DFT results

With r2SCAN meta-GGA, we obtain for Bi at the Σ13 (431) symmetric tilt grain boundary about [-111] in bcc Mo (substituting for Mo 3.5 Å from the boundary plane, one solute atom per 1.01 nm²) (remark: this method missed its lab check) an energy change on moving the solute from a substitutional site in bulk Mo to the segregation site of -0.13 eV.